Computed values

| compound | space group | method | excess of the least direct gap over the band gap by DD-r2SCANH [eV] |
|---|---|---|---|
| orthorhombic potassium titanium phosphide K2TiP2 | #72 | DD-r2SCANH | 0.00 |